First-principles data

We ran r2SCAN on Ge on Ga's site with added H near the interface of Al2O3 on GaN(0001) (in the GaN, 3.5 Å away from interface 1 with Al2O3, gallium face (0001)) (remark: one site in one model; the passivant doesn't stay bonded at the defect; its depth differs with its charge; this method missed its lab check) and found that its bond length O-H (q = +2) is 0.980 Å, its harmonic O-H stretching-mode wavenumber (q = +2) is 3516 cm⁻¹, its anharmonic O–H stretching frequency, charge state +2 is 3305 cm⁻¹, its harmonic O-D stretch wavenumber at charge state +2 is 2560 cm⁻¹ and its O-D local vibrational mode (LVM) frequency with anharmonic correction, charge state +2 is 2448 cm⁻¹.